cubic AgAsBr6Fr2 (Fm-3m) / r²SCAN+rVV10 / formation energy -1.14 eV/atom
Ba2CoRhO6 (I4/mmm) / r²SCAN+U / formation energy -1.93 eV/atom
rhombohedral Ag2Al7SrY2 (R-3m) / r2SCAN meta-GGA / formation energy -0.47 eV/atom
rhombohedral AsHf2S2 (R-3m) / r²SCAN+rVV10 / formation energy -1.50 eV/atom
monoclinic K3Pb2RbZn2 (Pm) / r2SCAN meta-GGA / formation energy -0.21 eV/atom
tetragonal LaNNiZn (P4/nmm) / r2SCAN meta-GGA / formation energy -0.83 eV/atom
monoclinic Cl4CsMnNa (P2_1/m) / r²SCAN+U+rVV10 / formation energy -1.92 eV/atom
orthorhombic Ba2BiO5Zn (Cmc2_1) / r2SCAN meta-GGA / formation energy -2.01 eV/atom
orthorhombic BBa3O12P3 (Ibca) / r2SCAN meta-GGA / formation energy -2.97 eV/atom
Ca2FeAsO6 (P4mm) / r²SCAN+U / formation energy -2.32 eV/atom
rhombohedral Cs6PdSb2 (R-3m) / r²SCAN+rVV10 / formation energy -0.46 eV/atom
orthorhombic ClO8Se2Y3 (Pnma) / r2SCAN meta-GGA / formation energy -2.59 eV/atom
orthorhombic Br4FeNa (Pnma) / r²SCAN+U+rVV10 / formation energy -1.02 eV/atom
orthorhombic CaGaGeLa (Amm2) / r2SCAN meta-GGA / formation energy -0.78 eV/atom
monoclinic CHf6O (C2/m) / r2SCAN meta-GGA / formation energy -0.94 eV/atom
tetragonal MoO6TiV (P4_2nm) / r²SCAN+U / formation energy -2.58 eV/atom
rhombohedral AgAl2Au4Zn (R-3m) / r2SCAN meta-GGA / formation energy -0.24 eV/atom
orthorhombic B6HfTa4 (Cmmm) / r2SCAN meta-GGA / formation energy -0.92 eV/atom
SrPtZn (Pnma) / r2SCAN meta-GGA / formation energy -0.77 eV/atom
orthorhombic AlZn5 (Cmmm) / r2SCAN meta-GGA / formation energy 0.04 eV/atom
β-NbPd3 (Pmmn) / r2SCAN meta-GGA / formation energy -0.44 eV/atom
CaAu8Al4 (I4/mmm) / r2SCAN meta-GGA / formation energy -0.48 eV/atom
Mg2Pt2Ge (C2/c) / r2SCAN meta-GGA / formation energy -0.75 eV/atom
Cs3NdAc2Te6 (C2/m) / r²SCAN+rVV10 / formation energy -1.75 eV/atom